Computed values

[MACE-MPA-0 (machine-learned potential)] WMo [Cmmm], -2.4% biaxial strain in the (001) plane: energy difference ΔE with respect to the unstrained lattice = 32.34 meV per atom, half-trace of the in-plane stress tensor (compression negative) = -14.44 GPa
[PBEsol] rock salt stannous sulfide [Fm-3m], (001) biaxial strain, ε = +1%: energy difference ΔE with respect to the unstrained lattice = 1.996 meV per atom, half-trace of the in-plane stress tensor (compression negative) = 1.577 GPa
[Vashishta (force field)] 14H-SiC [P3m1], +3% biaxial strain in the (10-10) plane, other dimensions held: energy difference ΔE with respect to the unstrained lattice = 28.15 meV per atom, half-trace of the in-plane stress tensor (compression negative) = 13.26 GPa
[PET-OMAD-S (machine-learned potential)] BaSrZr2O6 [Fm-3m], shear strain of +1.12% between the [110] and [001] directions: energy difference ΔE with respect to the unstrained lattice = 0.428 meV per atom, σ_shear = 0.846 GPa
[PET-MAD-S 1.6 (machine-learned potential)] TiNbCN [Cm], -1.5% biaxial strain in the (001) plane: energy difference ΔE with respect to the unstrained lattice = 6.941 meV per atom, half-trace of the in-plane stress tensor (compression negative) = -7.180 GPa
[rev-vdW-DF2] alpha-germanium(II) sulfide, (100) biaxial strain, ε = +2%: energy difference ΔE with respect to the unstrained lattice = 4.792 meV per atom, half-trace of the in-plane stress tensor (compression negative) = 1.775 GPa
[GFN1-xTB (tight binding)] In2PAs [P3m1], (0001) biaxial strain, ε = +2%: energy difference ΔE with respect to the unstrained lattice = 6.545 meV per atom, half-trace of the in-plane stress tensor (compression negative) = 1.894 GPa
[PET-MAD-S 1.6 (machine-learned potential)] epsilon-cobalt monosilicide, (111) biaxial strain, ε = +1%: energy difference ΔE with respect to the unstrained lattice = 2.790 meV per atom, half-trace of the in-plane stress tensor (compression negative) = 4.131 GPa
[WC] anatase-type zirconium(IV) oxide, uniaxial strain ∥ [001]: +1.5%: energy difference ΔE with respect to the unstrained lattice = 1.259 meV per atom, σ (uniaxial, tension positive) = 1.920 GPa
[PBE] AlB5N6 [P3m1], +1% uniaxial strain along [1-100]: energy difference ΔE with respect to the unstrained lattice = 1.321 meV per atom, σ (uniaxial, tension positive) = 6.622 GPa
[PBE] InAl2PAs2 [Imm2], (010) biaxial strain, ε = +1.2%: energy difference ΔE with respect to the unstrained lattice = 2.896 meV per atom, half-trace of the in-plane stress tensor (compression negative) = 1.582 GPa
[PET-OMAD-S+D3(BJ) (machine-learned potential)] diindium trioxide [C2/m], (100) biaxial strain, ε = -2%: energy difference ΔE with respect to the unstrained lattice = 8.403 meV per atom, half-trace of the in-plane stress tensor (compression negative) = -5.327 GPa
[MACE-MPA-0 (machine-learned potential)] CuZn4 [C2/m], under uniaxial strain of +3% in the [100] direction, other dimensions fixed: energy difference ΔE with respect to the unstrained lattice = 4.627 meV per atom, σ (uniaxial, tension positive) = 3.396 GPa
[PBEsol] Ge11Si [Cm], (010) biaxial strain, ε = +0.5%: energy difference ΔE with respect to the unstrained lattice = 0.524 meV per atom, half-trace of the in-plane stress tensor (compression negative) = 0.793 GPa
[MACE-MPA-0+D3(BJ) (machine-learned potential)] lithium indate [I41/amd], (001) biaxial strain, ε = +3%: energy difference ΔE with respect to the unstrained lattice = 13.15 meV per atom, half-trace of the in-plane stress tensor (compression negative) = 6.008 GPa
[PBE+D3(BJ)] alpha-titanium nitride bromide [Pmmn], +1.5% biaxial strain in (001), no Poisson relaxation: energy difference ΔE with respect to the unstrained lattice = 5.709 meV per atom, half-trace of the in-plane stress tensor (compression negative) = 3.381 GPa
[MACE-MPA-0 (machine-learned potential)] SmRuSi [P4/nmm], +0.8% biaxial strain in the (001) plane: energy difference ΔE with respect to the unstrained lattice = 1.657 meV per atom, half-trace of the in-plane stress tensor (compression negative) = 1.644 GPa
[CHGNet 0.3.0 (machine-learned potential)] Ba2CoCuO6 [P-3m1], uniaxial strain ∥ [0001]: -4.5%: energy difference ΔE with respect to the unstrained lattice = 9.339 meV per atom, σ (uniaxial, tension positive) = -4.977 GPa
[PET-OMat-S (machine-learned potential)] Co6HfZr2Si6 [C2/m], uniaxial strain ∥ [100]: +0.75%: energy difference ΔE with respect to the unstrained lattice = 0.570 meV per atom, σ (uniaxial, tension positive) = 1.786 GPa
[PBE] wurtzite GaP [P63mc], +1.5% biaxial strain in the (0001) plane, other dimensions held: energy difference ΔE with respect to the unstrained lattice = 5.181 meV per atom, half-trace of the in-plane stress tensor (compression negative) = 2.753 GPa
[PET-OMAD-S (machine-learned potential)] NiAs-type molybdenum mononitride [P63/mmc], (0001) biaxial strain, ε = +1%: energy difference ΔE with respect to the unstrained lattice = 3.476 meV per atom, half-trace of the in-plane stress tensor (compression negative) = 5.636 GPa
[LDA] ZnSnO3 [C2/m], +3% uniaxial strain along [001], other dimensions held (remark: doubtful): energy difference ΔE with respect to the unstrained lattice = 5.358 meV per atom
[GFN1-xTB (tight binding)] Bi7AsSe4 [P3m1], shear strain of +1.5% between the [1-100] and [0001] directions: energy difference ΔE with respect to the unstrained lattice = -2.510 meV per atom, σ_shear = -1.012 GPa
[PBEsol] AlGaHfMoO8 [Cm], +1.2% biaxial strain in the (010) plane: energy difference ΔE with respect to the unstrained lattice = 3.375 meV per atom, half-trace of the in-plane stress tensor (compression negative) = 3.802 GPa